At the r²SCAN level, CdAl4As4S (space group R3m) shows a mean linear thermal expansion coefficient at 300 K within the full quasi-harmonic approximation (r2SCAN) of 4.7 ×10⁻⁶ K⁻¹ and a proportion of the positive part of the thermal expansion coefficient α at 300 K cancelled by phonons with Grüneisen parameter γ < 0, from the r2SCAN functional of 23 %.
According to r²SCAN, Zr3Ni4Si4 (zirconium nickel silicide) (space group Immm) has a mean linear thermal expansion coefficient at 300 K within the full quasi-harmonic approximation (r2SCAN) of 8.9 ×10⁻⁶ K⁻¹ and a proportion of the positive part of the thermal expansion coefficient α at 300 K cancelled by phonons with Grüneisen parameter γ < 0, from the r2SCAN functional of 0.00 %.
At the r²SCAN level, Ba4Si23 (barium silicide) (space group Pm-3n) shows a mean linear thermal expansion coefficient at 300 K within the full quasi-harmonic approximation (r2SCAN) of 16.0 ×10⁻⁶ K⁻¹ and a proportion of the positive part of the thermal expansion coefficient α at 300 K cancelled by phonons with Grüneisen parameter γ < 0, from the r2SCAN functional of 0.00 %. In the lab, Ba4Si23 (Pm-3n) shows a linear thermal expansion coefficient of 12 10⁻⁶/K (type-I clathrate, 300 K, dilatometry).
According to r²SCAN, KLiZnO2 (potassium lithium zinc oxide) (space group C2/m) has a mean linear thermal expansion coefficient at 300 K within the full quasi-harmonic approximation (r2SCAN) of 21.0 ×10⁻⁶ K⁻¹ and a proportion of the positive part of the thermal expansion coefficient α at 300 K cancelled by phonons with Grüneisen parameter γ < 0, from the r2SCAN functional of 0.00 %.
At the r²SCAN+rVV10 level, SbTe (space group P-3m1) shows a mean linear thermal expansion coefficient at 300 K within the full quasi-harmonic approximation (r2SCAN) of 18.5 ×10⁻⁶ K⁻¹ and a degree of cancellation of the positive thermal expansivity contribution by negative-γ phonon modes at T = 300 K (r2SCAN with dispersion correction) of 0.00 %.
At the r²SCAN level, Sc3Ni4Ge2Si2 (space group Immm) shows a mean linear thermal expansion coefficient at 300 K within the full quasi-harmonic approximation (r2SCAN) of 11.4 ×10⁻⁶ K⁻¹, a proportion of the positive part of the thermal expansion coefficient α at 300 K cancelled by phonons with Grüneisen parameter γ < 0, from the r2SCAN functional of 0.00 % and an absolute difference between the r2SCAN mean linear thermal expansion coefficient at 300 K and 21 × 10⁻⁶/K of 10.2 ×10⁻⁶ K⁻¹.